Simulation summary

Q: What does PBE give for cubic GeSb (germanium antimonide) in Fm-3m, #225?
A: The volume is 24.7 Å^3/atom.

Q: What does GLLB-SC give for monoclinic WSSe in Cm, #8 ([010] axis strained uniaxially by +3%)?
A: The CBM effective mass is 0.50 m₀.